First-principles data

crystal; system; theory; remark; result
Si(100)-(2×1):F with one F per dimer atom; "etch step F2(g) → F (on a further Si and a further Si) + F (on the site's neighbour Si), with the surface's Si-Si parted (the first reaction of F2 near the Si-Si dimer bond of (*O)2(*SiF)SiF; O inserted in two of its back bonds), 1.18 nm² cell"; RPBE//r²SCAN+rVV10; "r2SCAN+rVV10 missed its lab check on barriers; another bond may react more easily"; "activation barrier (from the adsorbed state) 0.13 eV; transition-state energy (relative to the separated reactants) 0.28 eV; reverse barrier 5.88 eV; overall barrier (largest rise from any state to a later one) 0.28 eV"
otherwise H-covered Si(001)-2×1 with rebonded SB steps; "reaction Ge2H6(g) → GeH3* + GeH3* (dissociative adsorption; GeH3 goes to the Ge atom and GeH3 to the Si atom) at two neighbouring rebonded atoms at a step's foot (bare Si and bare Ge), 4.73 nm² cell"; rev-vdW-DF2//r²SCAN+rVV10; r2SCAN+rVV10 missed its lab check on barriers; "activation barrier (from the adsorbed state) 0.55 eV; transition-state energy (relative to the separated reactants) -0.25 eV"